Simulation summary

We ran LDA + Kubo-Greenwood on PBEsol geometries on randomly distributed Ti_Al substitutional defects in Al3Ti in I4/mmm, No. 139 (D022, 12.0 in every 100 lattice sites or 16% of the Al sublattice, aligned starting moments, atoms fixed, averaged over directions, majority and minority channels combined in parallel) (remark: spin mixing could raise it; from only two cells; relaxed without spin) and found that its residual (zero-temperature) resistivity is 176 μΩ cm and its ratio of residual resistivity ρ0 to defect content is 15 μΩ cm per % of sites.
When Al(CH3CH(CH2)CH3)Cp adsorbed on Al-terminated NiAl(100) is calculated with RPBE//rev-vdW-DF2 (remark: the same calculation in rev-vdW-DF2 missed its lab check; an adsorbate's ring lies on the surface, and has nearly left its metal; some starts fell apart, so it may be short-lived), the formation energy (reference species: Al(s), CH4(g), H2(g)) is 8.70 eV.